Calculated properties

We ran r²SCAN-L on Mg6LaZr (space group P4/mmm) and found that its heat of formation is -0.02 eV/atom.

In experiments on unstrained CuAlS2 (chalcopyrite, I-42d), the band gap is 3.49 eV (300 K, direct, electroreflectance). When chalcopyrite CuAlS2 (space group I-42d) (under uniaxial strain of +3% in the [001] direction, other dimensions fixed) is calculated with HSE06, the calculated band gap is 3.02 eV.

When trigonal LiGeP (space group P3m1) is calculated with PET-OMat-S+D3(BJ) (machine-learned potential) (remark: without LO-TO splitting), the maximum zone-center phonon frequency (no LO-TO splitting) is 364 cm^-1.

We ran rev-vdW-DF2 on SiAsN (space group P213) and found that its mh* (harmonic average over directions) is 0.361 mₑ.

When trigonal TiSnS4 (space group P3m1) ((0001) plane strained biaxially by -1%) is calculated with HISS, the calculated direct gap Eg,dir is 1.797 eV.

We ran LDA on rhombohedral Ca4N2HCl (space group R-3m) and found that its cell volume per atom is 16.4 Å³ per atom.

We ran r²SCAN+rVV10 on orthorhombic Rh2CuIn3 (space group Cmmm) and found that its D(E) averaged from about 0.2 eV below to about 0.2 eV above EF is 0.414 states/eV per atom.

When tetragonal WCu2 (space group I4/mmm) (constrained to the TaCu2 lattice) is calculated with HSEsol, the calculated band gap is 0.00 eV.

We ran PBEsol on rhombohedral ordered Ge0.5Si0.5C (space group R3m) (-1% strain applied along the [0001] axis) and found that its cell volume per atom is 11.5 Å³ per atom.

We ran HISS on orthorhombic TiAl2 (space group Pmmn) and found that its calculated band gap is 0.00 eV.

As measured, unstrained TaB (Cmcm) has a band gap of 0 eV (a metal, no gap). When CrB-type TaB (+1.6% biaxial strain in (001), no Poisson relaxation) is calculated with HSE06, the calculated band gap is 0.00 eV.

We ran WC on cubic GaN (+1.5% strain applied along the [111] axis) and found that its total energy per atom referenced to zero strain is 2.773 meV per atom and its uniaxial stress (+ tensile, − compressive) is 5.190 GPa.

We ran mTASK on tetragonal ordered AlP0.8As0.2 (space group I-4m2) (remark: doubtful) and found that its electron band mass is 0.34 mₑ.

When GaTaSe4 (space group P2/c) is calculated with r2SCAN (remark: without LO-TO splitting), the maximum zone-center phonon frequency (no LO-TO splitting) is 276 cm^-1.

We ran r²SCAN+D3(BJ) on triclinic Ta2AgF12 (space group P-1) (remark: without LO-TO splitting) and found that its maximum zone-center phonon frequency (no LO-TO splitting) is 730 cm^-1.

When tetragonal RuRh4Ti5 (space group P4/mmm) is calculated with OFR2, the calculated band gap is 0.00 eV.